SG4 gives CaSn2Se3 in Immm (+2.25% shear strain between [001] and [010]) (remark: doubtful) a mean electronic relative permittivity of 18.39 and a long-wavelength refractive index (mean over directions) of 4.288.